We ran r²SCAN + T-matrix and Boltzmann transport on a cobalt substitutional on gallium (CoGa) in β-Ga2O3 (neutral defects on octahedrally coordinated Ga sites at 1×10²⁰ cm⁻³, orientation-averaged) (remark: this method missed its lab check) and found that its lattice thermal conductivity κ_L at room temperature in the mass-only approximation for defect scattering is 18.7 W m-1 K-1 and its κ_lat at room temperature with the defect modeled as a pure force-constant perturbation is 18.1 W m-1 K-1.
When indium at a substitutional site (InGe) in Ge (-1 charge state, excluding phonon scattering by free carriers) is calculated with HSE06 (partly with r²SCAN force constants) + T-matrix and Boltzmann transport (remark: the same calculation in r2SCAN missed its lab check on dopants that give free carriers), the κ_lat(300 K) at a defect concentration of 1×10¹⁷ cm⁻³ is 66.4 W m-1 K-1, the lattice thermal conductivity at room temperature for a defect concentration of 1 × 10¹⁸ cm⁻³ is 65.9 W m-1 K-1, the κ_ph (T = 300 K, n_def = 1 × 10¹⁹ cm⁻³) is 61.9 W m-1 K-1, the lattice thermal conductivity at room temperature for a defect concentration of 1 × 10²⁰ cm⁻³ is 47.7 W m-1 K-1 and the lattice part of the thermal conductivity at room temperature with 1 × 10²¹ defects per cm³ is 26.1 W m-1 K-1.
We ran r²SCAN + T-matrix and Boltzmann transport on a copper substitutional on gallium (CuGa) in GaN (defect charge -1, spin moment 1 μ_B, n_def = 1×10²⁰ cm⁻³, scattering by free carriers excluded, direction-averaged) (remark: this method missed its lab check on dopants that give free carriers; the defect's scattering is probably a little low; leaves out scattering by the defect's spin or reorientation) and found that its phonon thermal conductivity k_ph at room temperature for a Casimir length of 20 nm is 16.0 W m-1 K-1, its phonon thermal conductivity k_ph at room temperature for a Casimir length of 100 nm is 32.9 W m-1 K-1 and its phonon thermal conductivity k_ph at room temperature for a Casimir length of 1000 nm is 50.7 W m-1 K-1.
We ran HSE06 (partly with r²SCAN force constants) + T-matrix and Boltzmann transport on a manganese substitutional on aluminum (MnAl) in AlN (charge q = 0, 2S = 4, n_def = 1×10²⁰ cm⁻³, direction-averaged) (remark: the same calculation in r2SCAN missed its lab check; leaves out scattering by the defect's spin or reorientation) and found that its phonon thermal conductivity k_ph at room temperature for a Casimir length of 20 nm is 28.7 W m-1 K-1, its phonon thermal conductivity k_ph at room temperature for a Casimir length of 100 nm is 57.9 W m-1 K-1 and its phonon thermal conductivity k_ph at room temperature for a Casimir length of 1000 nm is 93.3 W m-1 K-1.
We ran r²SCAN + T-matrix and Boltzmann transport on an interstitial sodium atom (Na_{i}) in zinc-blende Ge0.5Si0.5 (F-43m, No. 216) (ordered structure, +1 charge state, electron-phonon scattering neglected) (remark: this method missed its lab check on dopants that give free carriers; the real, disordered material conducts heat much less well) and found that its κ_lat(300 K) at a defect concentration of 1×10¹⁷ cm⁻³ is 128 W m-1 K-1, its lattice thermal conductivity at room temperature for a defect concentration of 1 × 10¹⁸ cm⁻³ is 127 W m-1 K-1, its κ_ph (T = 300 K, n_def = 1 × 10¹⁹ cm⁻³) is 119 W m-1 K-1, its lattice thermal conductivity at room temperature for a defect concentration of 1 × 10²⁰ cm⁻³ is 85.8 W m-1 K-1 and its lattice part of the thermal conductivity at room temperature with 1 × 10²¹ defects per cm³ is 39.3 W m-1 K-1.
When a cobalt substitutional on carbon (CoC) in 4H-SiC (4H phase, Co displaced from the quasi-cubic C site into an interstitial-vacancy-like geometry, +1 charge state, without phonon-electron scattering, isotropic average) is calculated with r²SCAN + T-matrix and Boltzmann transport (remark: this method missed its lab check on dopants that give free carriers; the defect's scattering is probably a little low), the κ_lat(300 K) at a defect concentration of 1×10¹⁷ cm⁻³ is 426 W m-1 K-1, the lattice thermal conductivity at room temperature for a defect concentration of 1 × 10¹⁸ cm⁻³ is 406 W m-1 K-1, the κ_ph (T = 300 K, n_def = 1 × 10¹⁹ cm⁻³) is 303 W m-1 K-1 and the lattice thermal conductivity at room temperature for a defect concentration of 1 × 10²⁰ cm⁻³ is 134 W m-1 K-1.
We ran r²SCAN + T-matrix and Boltzmann transport on a rhenium substitutional on gallium (ReGa) in GaAs (uncharged) (remark: this method missed its lab check) and found that its κ_lat(300 K) at a defect concentration of 1×10¹⁷ cm⁻³ is 42.5 W m-1 K-1, its lattice thermal conductivity at room temperature for a defect concentration of 1 × 10¹⁸ cm⁻³ is 42.3 W m-1 K-1, its κ_ph (T = 300 K, n_def = 1 × 10¹⁹ cm⁻³) is 40.4 W m-1 K-1, its lattice thermal conductivity at room temperature for a defect concentration of 1 × 10²⁰ cm⁻³ is 29.9 W m-1 K-1 and its lattice part of the thermal conductivity at room temperature with 1 × 10²¹ defects per cm³ is 12.6 W m-1 K-1.
We ran r²SCAN + T-matrix and Boltzmann transport on a hydrogen substitutional on arsenic (HAs) in AlAs (off-centre H configuration, q = +2, n_def = 1 × 10^20 cm^-3, phonon–electron scattering omitted) (remark: this method missed its lab check on dopants that give free carriers) and found that its lattice thermal conductivity κ_L at room temperature in the mass-only approximation for defect scattering is 55.5 W m-1 K-1.